1. interstitial Cu at the Σ3 (112)[1-10] symmetric tilt grain boundary in rock-salt TiN, most stable interstitial site, one solute atom per 0.88 nm²: r2SCAN (remark: not checked against measurements) energy change on segregation from an interstitial site in bulk TiN (negative if energetically favourable) -5.89 eV